Computed values

With PBEsol, we obtain for the point defect Sn(Al) in AlZnAg2Te4 (I-4, #82) (1 out of 4) a substitution energy E_sub of 0.29 eV.